Simulation summary

An In atom (bonded to 5 O; to 6 O without the defect; 2.88 Å from the defect) at an O vacancy (charge +2; the missing O was bonded to 3 In and 1 Ga; nearest metals Ga at 2.0 Å, In at 2.3 Å, In at 2.4 Å, In at 2.9 Å and In at 3.5 Å) in a-InGaZnO (In:Ga:Zn = 10:1:1) was studied in DFT (r2SCAN) (remark: such values missed their lab check, which had only other elements; a learned potential made the glass; includes a lasting rearrangement of the glass), where its C_Q(¹¹⁵In) equals 348 MHz and its quadrupolar asymmetry parameter η<sub>Q</sub> equals 0.05.
An In atom (with a share of the trapped electrons; neighbours O at 2.08, 2.41, 2.41 and 2.45 Å; nearest metal In at 3.04 Å; 1.54 Å from the defect) at an O vacancy with one H 2.7 Å away (charge -1; as H on metal; the missing O was bonded to 3 In and 1 Zn; the metals nearest to the vacant site are In at 1.5 Å, In at 2.1 Å, Zn at 2.2 Å, In at 2.4 Å and In at 3.7 Å) in amorphous In-Zn oxide (In:Zn = 2:1) was studied in DFT (r2SCAN) (remark: such values missed their lab check, which had only other elements; a learned potential made the glass; it may ionize in a larger cell; metals trap two of the electrons, and in HSE06 such forms are almost never as stable as charge +1), where its C_Q(¹¹⁵In) equals -429 MHz and its quadrupolar asymmetry parameter η<sub>Q</sub> equals 0.11.
An In atom (bonded to 6 O; to 5 O without the defect; 3.55 Å from the defect) at an O vacancy (charge 0; the missing O was bonded to 5 Zn; nearest metals Zn at 1.7 Å, Zn at 1.8 Å, Zn at 2.0 Å, Zn at 2.1 Å and Zn at 2.5 Å) in amorphous In-Zn mixed oxide with a molar In-to-Zn ratio of 1:2 was studied in HSE06 on r2SCAN geometries (remark: such values missed their lab check, which had only other elements; a learned potential made the glass; it may ionize in a larger cell), where its C_Q(¹¹⁵In) equals 115 MHz.
An In atom (bonded to 5 O; 3.81 Å from the defect) at an O vacancy with one H 3.6 Å away (charge -1; as H on metal; the missing O was bonded to 1 In and 2 Ga; the metals nearest to the vacant site are In at 1.5 Å, Ga at 1.7 Å, In at 2.5 Å, Ga at 3.0 Å and Ga at 3.3 Å) in amorphous In-Ga mixed oxide with a molar In-to-Ga ratio of 1:2 was studied in HSE06 on r2SCAN geometries (remark: such values missed their lab check, which had only other elements; a learned potential made the glass; metals trap two of the electrons, and in HSE06 such forms are almost never as stable as charge +1; the sign means little, as η is near 1), where its C_Q(¹¹⁵In) equals -186 MHz.
An In atom (bonded to 5 O; 3.22 Å from the defect) at interstitial H (charge -1; as a hydroxyl; nearest metals In at 2.8 Å, In at 2.8 Å, In at 3.0 Å, In at 3.0 Å and In at 3.2 Å) in amorphous In-Ga mixed oxide with a molar In-to-Ga ratio of 2:1 was studied in DFT (r2SCAN) (remark: such values missed their lab check, which had only other elements; a learned potential made the glass; metals trap two of the electrons, and in HSE06 such forms are almost never as stable as charge +1; includes a lasting rearrangement of the glass), where its C_Q(¹¹⁵In) equals -283 MHz and its quadrupolar asymmetry parameter η<sub>Q</sub> equals 0.89.
Within HSE06 on r2SCAN geometries, an In atom (bonded to 4 O; to 5 O without the defect; 2.82 Å from the defect) at an O vacancy (charge 0; the missing O was bonded to 3 In; nearest metals In at 2.3 Å, In at 2.3 Å, In at 2.4 Å, In at 2.8 Å and In at 3.2 Å) in amorphous In-Zn mixed oxide with a molar In-to-Zn ratio of 5:1 (remark: such values missed their lab check, which had only other elements; a learned potential made the glass) is found to have a C_Q(¹¹⁵In) of 344 MHz.
An In atom (bonded to 6 O; 3.51 Å from the defect) at an O vacancy (charge +2; the missing O was bonded to 2 In and 1 Ga; nearest metals In at 2.5 Å, Ga at 2.6 Å, In at 2.6 Å, In at 3.2 Å and In at 3.5 Å) in a-InGaZnO (In:Ga:Zn = 4:1:1) was studied in HSE06 on r2SCAN geometries (remark: such values missed their lab check, which had only other elements; a learned potential made the glass), where its C_Q(¹¹⁵In) equals 101 MHz.
An In atom (bonded to 6 O; to 5 O without the defect; 2.88 Å from the defect) at interstitial H (charge +1; as a hydroxyl; nearest metals In at 2.5 Å, In at 2.7 Å, In at 2.9 Å, In at 3.2 Å and In at 3.3 Å) in amorphous In-Ga oxide (In:Ga = 3:1) was studied in HSE06 on r2SCAN geometries (remark: such values missed their lab check, which had only other elements; a learned potential made the glass; the sign means little, as η is near 1), where its C_Q(¹¹⁵In) equals 205 MHz.
An In atom (with a share of the trapped electrons; neighbours O at 2.11, 2.12, 2.15 and 2.35 Å; nearest metal In at 3.05 Å; 4.42 Å from the defect) at interstitial H (charge -1; as a hydroxyl; nearest metals In at 2.6 Å, In at 2.7 Å, In at 2.8 Å, In at 2.8 Å and In at 2.9 Å) in amorphous In<sub>2</sub>O<sub>3</sub> (a-In<sub>2</sub>O<sub>3</sub>) was studied in DFT (r2SCAN) (remark: such values missed their lab check, which had only other elements; a learned potential made the glass; metals trap two of the electrons, and in HSE06 such forms are almost never as stable as charge +1; includes a lasting rearrangement of the glass), where its C_Q(¹¹⁵In) equals -231 MHz and its quadrupolar asymmetry parameter η<sub>Q</sub> equals 0.48.
Within LAK on r2SCAN geometries, an In atom (bonded to 6 O; 3.85 Å from the defect) at an O vacancy holding one H (charge +1; as H on metal; the missing O was bonded to 2 In and 2 Zn; nearest metals Zn at 1.7 Å, Zn at 1.8 Å, In at 2.5 Å, In at 2.7 Å and Zn at 3.6 Å) in amorphous In-Ga-Zn oxide (In:Ga:Zn = 3:1:1) (remark: such values missed their lab check, which had only other elements; a learned potential made the glass) is found to have a C_Q(¹¹⁵In) of 146 MHz.
Within HSE06 on r2SCAN geometries, an In atom (bonded to 6 O; 3.84 Å from the defect) at an O vacancy (charge +2; the missing O was bonded to 1 In, 1 Ga and 1 Zn; nearest metals In at 2.3 Å, Zn at 2.7 Å, Zn at 2.7 Å, Ga at 3.2 Å and Ga at 3.4 Å) in amorphous In-Ga-Zn oxide (In:Ga:Zn = 4:2:3) (remark: such values missed their lab check, which had only other elements; a learned potential made the glass; includes a lasting rearrangement of the glass) is found to have a C_Q(¹¹⁵In) of -259 MHz.
An In atom (bonded to 4 O and 1 H; to 5 O without the defect; 1.90 Å from the defect) at an O vacancy holding one H (charge +1; as H on metal; the missing O was bonded to 2 In and 2 Zn; nearest metals In at 1.9 Å, Zn at 2.0 Å, Zn at 2.2 Å, In at 3.0 Å and Ga at 3.0 Å) in a-InGaZnO (In:Ga:Zn = 1:1:4) was studied in HSE06 on r2SCAN geometries (remark: such values missed their lab check, which had only other elements; a learned potential made the glass), where its C_Q(¹¹⁵In) equals 207 MHz.
An In atom (bonded to 6 O; 3.80 Å from the defect) at an O vacancy holding one H (charge +1; as H on metal; the missing O was bonded to 1 In, 2 Ga and 1 Zn; nearest metals Ga at 1.8 Å, In at 2.3 Å, Ga at 2.8 Å, Zn at 2.9 Å and Zn at 3.2 Å) in a-InGaZnO (In:Ga:Zn = 1:4:1) was studied in DFT (r2SCAN) (remark: such values missed their lab check, which had only other elements; a learned potential made the glass), where its C_Q(¹¹⁵In) equals 195 MHz and its quadrupolar asymmetry parameter η<sub>Q</sub> equals 0.83.
An In atom (bonded to 6 O; 3.07 Å from the defect) at interstitial H (charge -1; as H on metal; nearest metals Ga at 1.6 Å, In at 2.6 Å, Ga at 2.7 Å, Zn at 2.7 Å and Ga at 2.8 Å) in a-InGaZnO (In:Ga:Zn = 2:1:1) was studied in HSE06 on r2SCAN geometries (remark: such values missed their lab check, which had only other elements; a learned potential made the glass; usually not the lowest form at this charge), where its C_Q(¹¹⁵In) equals 102 MHz.
Within HSE06 on r2SCAN geometries, an In atom (bonded to 6 O; 3.59 Å from the defect) at interstitial H (charge -1; as a hydroxyl; nearest metals Zn at 2.3 Å, Zn at 2.4 Å, Ga at 2.7 Å, Zn at 2.9 Å and Ga at 3.0 Å) in a-InGaZnO (In:Ga:Zn = 2:1:3) (remark: such values missed their lab check, which had only other elements; a learned potential made the glass; it may ionize in a larger cell; metals trap two of the electrons, and in HSE06 such forms are almost never as stable as charge +1) is found to have a C_Q(¹¹⁵In) of 161 MHz.
An In atom (bonded to 5 O; 3.35 Å from the defect) at interstitial H (charge -1; as H on metal; nearest metals Zn at 1.7 Å, Ga at 1.9 Å, Zn at 2.4 Å, Ga at 2.5 Å and In at 3.4 Å) in amorphous In-Ga-Zn oxide (In:Ga:Zn = 1:2:1) was studied in HSE06 on r2SCAN geometries (remark: such values missed their lab check, which had only other elements; a learned potential made the glass; usually not the lowest form at this charge), where its C_Q(¹¹⁵In) equals 226 MHz.